Calculations on the etch step (*CH2)2(*O)SiF + H2O(g) → (*CH2)2SiF(OH) + *OH (H2O breaking the Si-O back bond; CH2 in place of two of the site's O neighbours) on α-cristobalite SiO₂(101) slab terminated by 4.9 single Si–OH groups per nm² of surface (supercell cross-section 1.63 nm²) with RPBE//r²SCAN+rVV10 (remark: not checked against measurements) yield an adsorption energy ΔE_ads of the unreacted species (more negative = more strongly bound) of -0.35 eV, a relative energy of the product (separated reactants = 0) of 0.70 eV and a ΔEr for the best of the sites examined (separated reactants to product) of 0.74 eV.